Computed values

transition-state theory on rev-vdW-DF2//r²SCAN+rVV10 predicts that the reaction Ru(cymene)(chd) → C16H21Ru* + H* (by C-H scission; Ru(cymene)(chd) = (1,3-cyclohexadiene)(p-cymene)ruthenium) on OH-covered Cu₂O(100) (5.6 bridging OH per nm²), a model for native Cu oxide (1.43 nm² surface unit cell, gas-phase pressure of 10 Pa) (remark: this method missed its lab check on sticking probabilities; a by-product's leaving isn't counted; a lower path may exist; crowded by its periodic images; the product can fall back, so it assumes a further step that takes 1 s; with estimated vibrations) has a log10 of the net rate per site in s⁻¹, ignoring competing reactions (150 °C) of -22.0, a log10 of the net rate per site in s⁻¹, ignoring competing reactions (250 °C) of -20.9, a log10 of the net rate per site in s⁻¹, ignoring competing reactions (350 °C) of -20.2 and a log10 of the net rate per site in s⁻¹, ignoring competing reactions (450 °C) of -19.7.
transition-state theory on optB88-vdW//r²SCAN+rVV10 gives the reaction O-H* + HfCl4 → O-HfCl3* + HCl at a full inhibitor layer of bis(dimethylamino)dimethylsilane (bound by SiMe2(NMe2)2 + H* → SiC4H12N* + C2H7N; 2.1 per nm²) on amorphous SiO₂ surface with an OH density of 4.1 nm⁻² (1.45 nm² surface unit cell, gas-phase pressure of 10 Pa) (remark: not checked against measurements; from a constrained structure, not a true saddle; one patch of a glass that a learned potential made; the slab has a lower form; the top may be a constrained point on the way into the layer; with estimated vibrations) a log10 of the net rate per site in s⁻¹, ignoring competing reactions (150 °C) of 4.1, a log10 of the net rate per site in s⁻¹, ignoring competing reactions (250 °C) of 3.7 and a log10 of the net rate per site in s⁻¹, ignoring competing reactions (350 °C) of 3.1.
transition-state theory on rev-vdW-DF2//r²SCAN+rVV10 gives the reaction C6H13S* + H* → HexSH at a full inhibitor layer of hexanethiol (bound by HexSH + OH* → C6H13S* + H2O; 4.5 per nm²) on amorphous Al₂O₃ surface with an OH density of 7.2 nm⁻² (in-plane cell area 1.11 nm²) (remark: r2SCAN+rVV10 missed its lab check on layers' densities and losses; one patch of a glass that a learned potential made; the slab has a lower form) a log10 of the net rate per site in s⁻¹, ignoring competing reactions (150 °C) of -0.1, a log10 of the net rate per site in s⁻¹, ignoring competing reactions (250 °C) of 3.6, a log10 of the net rate per site in s⁻¹, ignoring competing reactions (350 °C) of 5.5 and a log10 of the net rate per site in s⁻¹, ignoring competing reactions (450 °C) of 6.6.
transition-state theory on optB88-vdW//r²SCAN+rVV10 gives the reaction Ru(tmm)(CO)3 → Ru(tmm)(CO)2* + CO* (Ru(tmm)(CO)3 = tricarbonyl(trimethylenemethane)ruthenium) at a full inhibitor layer of methanethiol (bound by MeSH → CH3S* + ½ H2; 6.3 per nm²), less one molecule per cell, on bare Ru(0001) (1.57 nm² cell, gas at 10 Pa) (remark: not checked against measurements; a spectator ligand has slipped on or left its metal; from a constrained structure, not a true saddle; the inhibitors move aside, over an unknown barrier; the top may be a constrained point on the way into the layer; with estimated vibrations) a log10 of the net rate per site in s⁻¹, ignoring competing reactions (150 °C) of -12.3, a log10 of the net rate per site in s⁻¹, ignoring competing reactions (250 °C) of -10.3 and a log10 of the net rate per site in s⁻¹, ignoring competing reactions (350 °C) of -8.8.